At the MACE-MPA-0 (machine-learned potential) level, Al2 Fe6 N1 (P4/mmm) shows an atomic volume of 11.0 Å^3/atom. According to DFT (r2SCAN), Ni8 V1 W1 (Pmmm) (superlattice period 1 + 1) has an atomic volume of 11.2 Å^3/atom.